Computed values

Calculations on interstitial F at the (131) twin boundary in C54 TiSi₂ (one impurity atom per 0.73 nm², a being the shortest cell edge and c the longest) with r2SCAN (remark: not checked against measurements) yield an E_seg at the most stable site, relative to a bulk TiSi₂ interstitial site (negative = bound) of -1.00 eV.
With r2SCAN, we obtain for interstitial N at the coincidence interface of C54 TiSi2(001) with Ti-terminated TiN(111) (one solute atom per 1.38 nm², matched at 7:19 surface cells, rotated by 4.2°, TiN strained by -3.1% and -3.6%, with a the shortest axis and c the longest) (remark: not checked against measurements; an idealized interface, with no sites tried inside the TiN; may not be fully relaxed; the host has moments that may be an artifact; the interface was relaxed in a higher electronic state) an E_seg at the most stable site, relative to a bulk TiSi₂ interstitial site (negative = bound) of -2.36 eV.
Calculations on interstitial B at the coincidence interface of C54 TiSi2(001) with Si-terminated 3C-SiC(111) (most stable interstitial site, one solute atom per 0.59 nm², matched at 3:7 surface cells, rotated by 10.7°, SiC strained by 1.6% and 1%, with a the shortest axis and c the longest) with r2SCAN (remark: not checked against measurements; an idealized interface, with no sites tried inside the SiC) yield a ΔE for moving the solute from an interstitial site in bulk TiSi₂ to the segregation site (negative = downhill) of -0.30 eV.